Calculated properties

Hf1 O8 Sn3 [Immm] by PBEsol => length of lattice vector a 6.430 Å, cell length b 6.759 Å, c 6.785 Å
Ag1 Au3 Hg4 S3 Se1 [P1] by PET-MAD-S 1.6 (machine-learned potential) => isotropic aggregate VS 0.774 km/s, Debye temperature from elastic constants 89.03 K